## decomposition of the BCl adsorbate to B and Cl adatoms on ruthenium (0001)
r2SCAN+rVV10//rev-vdW-DF2 results
remark: the same calculation in rev-vdW-DF2 missed its lab check
forward activation barrier from the adsorbed reactant: 0.53 eV

## the reaction SiH2N(C(CH3)(NCH3))(CH3)* → Me-amd* + SiH2* on Ir(111), Me-amd: N,N'-dimethylacetamidinate
RPBE//rev-vdW-DF2 results
forward activation barrier from the adsorbed reactant: 0.85 eV

## ring-opening reaction of cyclo[CCCHCHCHCH]* to adsorbed CCHCHCHCHC over Mo(110)
RPBE//rev-vdW-DF2 results
forward activation barrier from the adsorbed reactant: 1.25 eV

## decomposition of surface-bound CHCHCH to surface-bound C2H2 and CH on silicon-terminated TaSi2(10-12)
RPBE//rev-vdW-DF2 results
remark: the surface itself rearranges
forward activation barrier from the adsorbed reactant: 1.09 eV